According to r2SCAN+rVV10, CsNaTcBr6 in P-31c has an absolute value of eQV_zz/h at the sodium nucleus of 0.767 MHz, a highest zero-field quadrupole resonance frequency of the Na nuclei of 0.384 MHz, a main component Vzz of the EFG tensor at Tc of -0.28 ×10²¹ V/m², a ηQ(Tc) of 0.01, an absolute value of eQV_zz/h at the technetium nucleus of 0.883 MHz and a highest zero-field quadrupole resonance frequency of the Tc nuclei of 0.147 MHz.
At the r²SCAN level, Sc2Ru2Si2C in C2/m shows an absolute value of eQV_zz/h at the ruthenium nucleus of 20.1 MHz, a highest zero-field quadrupole resonance frequency of the Ru nuclei of 5.39 MHz, a main component Vzz of the EFG tensor at Si of 3.17 ×10²¹ V/m², a ηQ(Si) of 0.81, a main component Vzz of the EFG tensor at C of -3.31 ×10²¹ V/m² and a ηQ(C) of 0.41.
According to r²SCAN, La2MgPd4As3 in P-4m2 has an absolute value of eQV_zz/h at the magnesium nucleus of 1.20 MHz and a highest zero-field quadrupole resonance frequency of the Mg nuclei of 0.361 MHz.
At the r2SCAN+rVV10 level, LaIn2Bi in P4/mmm shows an absolute value of eQV_zz/h at the indium nucleus of 226 MHz, a highest zero-field quadrupole resonance frequency of the In nuclei of 35.7 MHz, a main component Vzz of the EFG tensor at Bi of 51.2 ×10²¹ V/m², a ηQ(Bi) of 0.00, an absolute value of eQV_zz/h at the bismuth nucleus of 522 MHz and a highest zero-field quadrupole resonance frequency of the Bi nuclei of 87.1 MHz.
At the r²SCAN level, Mn2PdAu5 in Pbam shows an absolute value of eQV_zz/h at the palladium nucleus of 54.0 MHz and a highest zero-field quadrupole resonance frequency of the Pd nuclei of 16.2 MHz.
At the r²SCAN level, La8CoPdPt2 in P2/m shows an absolute value of eQV_zz/h at the palladium nucleus of 175 MHz and a highest zero-field quadrupole resonance frequency of the Pd nuclei of 47.5 MHz.
At the r2SCAN+U level, InVCl2F in P4/mmm shows an absolute value of eQV_zz/h at the vanadium nucleus of 7.85 MHz, a highest zero-field quadrupole resonance frequency of the V nuclei of 1.68 MHz, a main component Vzz of the EFG tensor at Cl of 7.30 ×10²¹ V/m², a ηQ(Cl) of 0.35, an absolute value of eQV_zz/h at the chlorine nucleus of 14.4 MHz and a highest zero-field quadrupole resonance frequency of the Cl nuclei of 7.36 MHz.
At the r²SCAN level, orthorhombic NaTaO3 in Pnma shows an absolute value of eQV_zz/h at the tantalum nucleus of 137 MHz and a highest zero-field quadrupole resonance frequency of the Ta nuclei of 28.5 MHz.
According to r²SCAN, La2Pt3GaSn4 in P-4m2 has an absolute value of eQV_zz/h at the gallium nucleus of 35.8 MHz and a highest zero-field quadrupole resonance frequency of the Ga nuclei of 17.9 MHz.
According to r2SCAN+U+rVV10, Rb3CuMn2Br9 in P-3m1 has an absolute value of eQV_zz/h at the manganese nucleus of 0.675 MHz and a highest zero-field quadrupole resonance frequency of the Mn nuclei of 0.202 MHz.
At the r²SCAN level, LaPdGaN in P4/nmm shows an absolute value of eQV_zz/h at the gallium nucleus of 34.3 MHz, a highest zero-field quadrupole resonance frequency of the Ga nuclei of 17.1 MHz, a main component Vzz of the EFG tensor at N of 0.12 ×10²¹ V/m², a ηQ(N) of 0.00, an absolute value of eQV_zz/h at the nitrogen nucleus of 0.059 MHz and a highest zero-field quadrupole resonance frequency of the N nuclei of 0.044 MHz.
At the r2SCAN+rVV10 level, Mg2In2Bi in P-1 shows an absolute value of eQV_zz/h at the indium nucleus of 127 MHz, a highest zero-field quadrupole resonance frequency of the In nuclei of 21.2 MHz, a main component Vzz of the EFG tensor at Bi of 35.8 ×10²¹ V/m², a ηQ(Bi) of 0.25, an absolute value of eQV_zz/h at the bismuth nucleus of 365 MHz and a highest zero-field quadrupole resonance frequency of the Bi nuclei of 60.6 MHz.
At the r²SCAN level, La2BiAsO6 in Cmc2_1 shows an absolute value of eQV_zz/h at the bismuth nucleus of 257 MHz, a highest zero-field quadrupole resonance frequency of the Bi nuclei of 40.6 MHz, a main component Vzz of the EFG tensor at As of -24.5 ×10²¹ V/m², a ηQ(As) of 0.07, an absolute value of eQV_zz/h at the arsenic nucleus of 184 MHz and a highest zero-field quadrupole resonance frequency of the As nuclei of 92.3 MHz.
At the r2SCAN+rVV10 level, RbPbBiBr6 in P-31c shows an absolute value of eQV_zz/h at the bromine nucleus of 126 MHz and a highest zero-field quadrupole resonance frequency of the Br nuclei of 72.6 MHz.
According to r²SCAN, La2Rh4GeP3 in P-4m2 has an absolute value of eQV_zz/h at the germanium nucleus of 50.9 MHz and a highest zero-field quadrupole resonance frequency of the Ge nuclei of 8.48 MHz.
At the r²SCAN level, Na3(CO3)Cl in R-3c shows an absolute value of eQV_zz/h at the chlorine nucleus of 6.09 MHz and a highest zero-field quadrupole resonance frequency of the Cl nuclei of 3.05 MHz.